First-principles data

Formula & Symmetry & Case & Method & Remark & Result & experiment \\
\hline
CaSn2S3 & P-3m1 & at 4.5 GPa & PBEsol & - & cell volume per atom 22 Å³/atom & - \\
Mg$_{2}$SnTe$_{4}$ & I$\bar{4}$2m & - & revTPSS & - & CBM effective mass 0.51 m0 & - \\
Cs$_{2}$InH$_{5}$ & P4/mmm & - & PBEsol & - & cell volume per atom 21 Å³/atom & - \\
NaAu2PO4 & I-42m & - & r2SCAN & - & calculated band gap 0.0 eV & - \\
RuVO$_{3}$ & R$\bar{3}$ & - & PBEsol & - & maximum local spin moment 1.128 μ_B & - \\
Hf$_{2}$Zr$_{3}$N$_{4}$ & P$\bar{3}$m1 & pressure: 12 GPa & r2SCAN & - & a 3.170 angstrom; lattice parameter c 13.00 angstrom; ρ$_{calc}$ 10.08 g/cc; average nearest-neighbor distance 2.235 angstrom; minimum first-shell distance around Hf 2.201 angstrom; maximum first-shell Hf–neighbour separation r$_{max}$ 2.220 angstrom & - \\
Pt$_{3}$Cu$_{4}$ & R3m & -1% (0001) biaxial strain & HSE12s & - & calculated band gap 0.0 eV & - \\
1T-TiS2 & P-3m1 & -2% uniaxial strain along [0001] & GFN1-xTB (tight binding) & doubtful: it relaxed to a cell whose proportions differ from the given one's by over 8% & density of states N(E) averaged over approximately E$_{F}$ ± 0.2 eV 1.742 states/eV per atom; ⟨v$_{F}$⟩ 0.521 10⁵ m/s; E$_{strained}$ − E$_{unstrained}$ 2.023 meV/atom; uniaxial stress (tension positive) -1.439 GPa & - \\
Pt$_{2}$NiAl$_{3}$ & P$\bar{4}$m2 & pressure: 16 GPa & PET-OMat-S (machine-learned potential) & - & cell volume per atom 15 Å³/atom & - \\
NaTlAs & C2/m & - & HSE06 & - & calculated band gap 0.0 eV & - \\
PICl6 & P-421m & at 4 GPa & rev-vdW-DF2 & - & absorption edge at α = 10 μm⁻¹ 2.809 eV; optical reflectivity at a wavelength of 589 nm 18.86 %; n at 589 nm 2.535; optical extinction coefficient at a wavelength of 589 nm 0.001; n at 193 nm 2.096; optical extinction coefficient at a wavelength of 193 nm 0.823 & - \\
Ir2Co8Ni & C2/m & - & PET-OMat-S (machine-learned potential) & - & cell volume per atom 12 Å³/atom & - \\
Sr2MnBr6 & R-3 & on the lattice of Ca2MnBr6 & vdW-DF-C09 & - & maximum local spin moment 4.571 μ_B & - \\
Lu$_{2}$GeTe & I$\bar{4}$2d & - & PBEsol & - & directionally averaged hole effective mass (harmonic mean) 0.443 m0 & - \\
Ni$_{5}$CuGa$_{4}$ & P4/mmm & -2.4% (001) biaxial strain & r2SCAN & - & a 2.811 angstrom; lattice parameter c 14.72 angstrom; ρ$_{calc}$ 9.079 g/cc; average nearest-neighbor distance 2.464 angstrom; minimum first-shell distance around Ni 2.434 angstrom; maximum first-shell Ni–neighbour separation r$_{max}$ 2.993 angstrom & - \\
CsIF & I4/mmm & - & LDA & - & CBM effective mass 0.76 m0 & - \\
Sr$_{4}$Zr$_{3}$SnO$_{12}$ & P4/mmm & pressure: 2 GPa & r2SCAN & - & directionally averaged hole effective mass (harmonic mean) 1.343 m0 & - \\
Ga$_{2}$AlP$_{3}$ & Cm & pressure: 3 GPa & PBEsol+D3 & doubtful & CBM effective mass 0.28 m0 & - \\
SrTe$_{3}$ & P$\bar{4}$2$_{1}$m & - & GAM & - & bulk elastic modulus 18 GPa & - \\
La2ScFeO6 & P-6m2 & - & HSEsol & - & net magnetization 0.5 Bohr magnetons per atom & - \\
CaAl$_{2}$ & R$\bar{3}$m & - & HSE06 & doubtful: it includes the strain energy of another functional's geometry & formation enthalpy 0.1 eV atom⁻¹ & CaAl2 (Fd-3m): formation enthalpy = -100 kJ/mol \\
CoPd$_{4}$In$_{3}$ & P2/m & +1.6% (001) biaxial strain, out-of-plane dimension fixed & HSE06 & - & calculated band gap 0.0 eV & - \\
Ag$_{5}$PdAl$_{9}$ & R3 & +3.6% (10$\bar{1}$0) biaxial strain & r2SCAN & - & lattice parameter c 16.47 angstrom; ρ$_{calc}$ 5.484 g/cc; average nearest-neighbor distance 2.608 angstrom; minimum first-shell distance around Ag 2.614 angstrom; maximum first-shell Ag–neighbour separation r$_{max}$ 3.380 angstrom; out-of-plane strain ε$_{⊥}$ for the (10$\bar{1}$0) orientation -3.307 % & - \\
Sr$_{2}$CaNAs & Imma & - & LDA & doubtful: the gap is so narrow that the bands may be inverted & directionally averaged hole effective mass (harmonic mean) 0.178 m0 & - \\